First-principles data

[r2SCAN] LaNiO6At (P312), neutral H interstitial, 27-atom cell (remark: doubtful): highest spin moment of any atom = 0.624 μB
[PBEsol] PdNiP (P4/nmm, No. 129): formation enthalpy = -0.54 eV per atom